We ran RPBE ΔSCF on r2SCAN+rVV10 geometries on a surface Ni atom (bonded to 4 Si, and to C and Zn of the adsorbate; 0.2 Å above the adsorbate-free surface's top heavy atom) beside reacted ZnEt2 (split into C2H5Zn (on Ni and Si) and C2H5 (on Si)) on bare NiSi(010), in the setting Pnma, whose b is the shortest axis (coverage 0.44 per nm²) (remark: its lab check passed, but had no case like this; the thin slab distorts; the surface is metastable, as it has a lower form; other products may be lower) and found that its Ni 2p3/2 CLS relative to the substrate component is -0.78 eV.